Computed values

crystal, case, theory, remark, ionization potential (IP) [eV]
SnSSe, "ultrathin sheet, -0.8% equibiaxial in-plane strain", PBE, doubtful, 6.5